Computed values

According to DFT (r2SCAN), Ba2AmSnO6 (Fm-3m) has a shortest Sn–O distance of 2.07 Å, a shortest Am–O distance of 2.20 Å and a shortest Ba–O distance of 3.02 Å.
At the DFT (r2SCAN) level, RbBeRhSe3 (Cmcm) shows a valence-band separation Ev1 − Ev2 of 0.00 eV.
According to r2SCAN+rVV10, C20H14N2O8 (P-1) has a m*_DOS (electrons) of 7.8 mₑ, a 300 K effective density of conduction-band states NC of 5.5e+20 cm^-3, a CB1–CB2 separation of 1.52 eV, a hole effective mass of 15 mₑ, a mdh* of 14 mₑ and an effective valence band density of states (300 K) of 1.4e+21 cm^-3.
According to DFT (r2SCAN), Mg4Ag3Au2 (C2/m) has an ε2 at 0.5 eV excluding the intraband (Drude) term of 79, an ε2 at 0.75 eV excluding the intraband (Drude) term of 43, an ε2 at 1 eV excluding the intraband (Drude) term of 25, an ε2 at 1.25 eV excluding the intraband (Drude) term of 15, an ε2 at 1.5 eV excluding the intraband (Drude) term of 9.7 and an ε2 at 2 eV excluding the intraband (Drude) term of 12.
At the DFT (r2SCAN) level, YPd4Ge2 (P4_2/mnm) (remark: metallic, and in good metals electrons carry most of the heat) shows a Pugh's ratio B/G of 3.61, a longitudinal wave speed cL of 4.64 km s⁻¹, a transverse wave speed cT of 2.09 km s⁻¹, a mean acoustic wave velocity of 2.35 km s⁻¹, a Debye temperature of 272 K and an amorphous limit of the lattice thermal conductivity of 0.74 W/m·K.
According to DFT (r2SCAN), SrPdSn2Ge (I4mm) has a bare Drude plasma energy of 4.24 eV, a minimum unscreened plasma energy over polarizations of 3.69 eV, an energy of the lowest plasmon mode of 12.66 eV, a solar-weighted absorptance of an optically thick sample of 40 %, a VLT (10 nm film) of 19 % and a spectral width of the indefinite-permittivity range of 0.00 eV.
At the DFT (r2SCAN) level, RaSn(BO3)2 (R-3) shows an average volume per atom of 13.4 Å³/atom.
According to DFT (r2SCAN), La4RuSn3 (Pmm2) has a ρλ product along the least favorable axis of 54.9 ×10⁻¹⁶ Ω m² and a charge-current spin polarization Pj of 3 %.
According to DFT (r2SCAN), Li5Ce5Si4N12 (P-4b2) has a main component Vzz of the EFG tensor at Si of -1.90 ×10²¹ V/m² and a ηQ(Si) of 0.27.
According to r2SCAN+U, Ra4CeMn3O12 (R-3m) has an avg. Bader charge (Ra) of 1.65 e, an avg. Bader charge (Ce) of 2.32 e, an avg. Bader charge (Mn) of 1.95 e and an avg. Bader charge (O) of -1.23 e.
At the DFT (r2SCAN) level, Ag4In2Ga5 (Immm) shows an avg. Bader vol. (Ag) of 19.6 Å3, an avg. Bader vol. (In) of 22.3 Å3 and an avg. Bader vol. (Ga) of 17.9 Å3.
According to DFT (r2SCAN), CaAl2Si2 (P6_3/mmc) has an ε2 at 0.5 eV excluding the intraband (Drude) term of 0.52, an ε2 at 0.75 eV excluding the intraband (Drude) term of 0.87, an ε2 at 1 eV excluding the intraband (Drude) term of 1.1, an ε2 at 1.25 eV excluding the intraband (Drude) term of 4.9, an ε2 at 1.5 eV excluding the intraband (Drude) term of 8.1 and an ε2 at 2 eV excluding the intraband (Drude) term of 7.7.